Simulation summary

[PBEsol] Al1 As1 In1 P1 (Pm), Ge_As center (site 2 of 3), on 1 of 6 sublattice sites (remark: doubtful): cell spin magnetic moment = 0.408 Bohr magnetons, largest local spin magnetic moment μ_spin = 0.064 Bohr magnetons
[PBE] CdZn3O4 (P3m1), N substituting for O (site 1 of 4), 6.25% N (remark: doubtful: the moment doesn't fit the electron count, so bands are partly filled on this k-mesh): cell spin magnetic moment = 0.737 Bohr magnetons, largest local spin magnetic moment μ_spin = 0.119 Bohr magnetons